When Ta3As2 in P4/m is calculated with DFT (PBEsol), the density of electronic states g(E) within roughly 0.4 eV on either side of the Fermi level is 0.507 states/eV per atom.
We ran DFT (PBEsol) on tetragonal intermetallic NbRu5CoAl5 in I-4m2 (P = 9 GPa) and found that its density of electronic states g(E) within roughly 0.4 eV on either side of the Fermi level is 0.555 states/eV per atom.
We ran r2SCAN meta-GGA on tetragonal chromium platinum nitride (Cr3PtN) in P-4m2 and found that its density of electronic states g(E) within roughly 0.4 eV on either side of the Fermi level is 0.676 states/eV per atom and its highest spin moment of any atom is 2.637 Bohr magnetons.
When MnIrPt6 in I4/mmm (+2.4% biaxial strain in the (001) plane, other dimensions held) is calculated with HISS, the density of electronic states g(E) within roughly 0.4 eV on either side of the Fermi level is 0.499 states/eV per atom, the spin polarization around the Fermi energy is -3.27 % and the highest spin moment of any atom is 4.622 Bohr magnetons.
We ran rev-vdW-DF2 on Ti2Mo2Se3Te5 in Cm (at 8 GPa) and found that its density of electronic states g(E) within roughly 0.4 eV on either side of the Fermi level is 0.664 states/eV per atom.
When triclinic Ag3 Br1 Cl2 Te6 in P1 is calculated with SG4 (remark: doubtful: the average over energy may be far from the value at the Fermi level itself, and can even change the other way), the density of electronic states g(E) within roughly 0.4 eV on either side of the Fermi level is 0.249 states/eV per atom.
We ran BEEF-vdW on rhombohedral ruthenium cobalt nickel silicide (RuCoNi2Si8) in R-3m and found that its density of electronic states g(E) within roughly 0.4 eV on either side of the Fermi level is 0.273 states/eV per atom.
When MnCu2 in P21/m is calculated with DFT (PBEsol), the density of electronic states g(E) within roughly 0.4 eV on either side of the Fermi level is 0.458 states/eV per atom and the highest spin moment of any atom is 3.148 Bohr magnetons.
When monoclinic nickel platinum silicide (Ni3Pt5Si4) in C2 is calculated with HSE06 hybrid DFT, the density of electronic states g(E) within roughly 0.4 eV on either side of the Fermi level is 0.283 states/eV per atom.
We ran r2SCAN+D3(BJ) on trigonal titanium niobium oxide (TiNb3O8) in P-3m1 and found that its density of electronic states g(E) within roughly 0.4 eV on either side of the Fermi level is 0.420 states/eV per atom, its spin polarization around the Fermi energy is 84.68 % and its highest spin moment of any atom is 0.643 Bohr magnetons.
When monoclinic intermetallic Ag3Au3In2 in C2 (under biaxial strain of +2% in the (001) plane) is calculated with DFT (PBEsol) (remark: doubtful), the density of electronic states g(E) within roughly 0.4 eV on either side of the Fermi level is 0.312 states/eV per atom and the elastic strain energy is 3.774 meV atom⁻¹.
We ran v2-sregTM on tetragonal chromium platinum phosphide (CrPt5P) in P4/mmm (collinear up-up-down state) and found that its density of electronic states g(E) within roughly 0.4 eV on either side of the Fermi level is 0.698 states/eV per atom, its spin polarization around the Fermi energy is 23.87 % and its highest spin moment of any atom is 3.058 Bohr magnetons.